DFT results

Ca on Al's site next to interstitial H in wurtzite AlN (space group P63mc) (charge +1, spin 1/2, about C1 symmetry, nucleus: N with 4 Al at 1.86 to 1.90 Å, 2.8 Å from the atom with the most spin) was studied in HSE, where its isotropic part of the nitrogen-14 hyperfine tensor equals 4.08 MHz, its ¹⁴N anisotropic hyperfine constant b (A∥ = a + 2b) equals 3.35 MHz, its ¹⁴N quadrupole coupling constant e²qQ/h equals -0.10 MHz, its EFG asymmetry parameter η equals 0.81, its N↑ − N↓ in the atom's Voronoi cell equals 0.058 electrons and its s-orbital spin population in the atom's PAW sphere equals 0.002 electrons.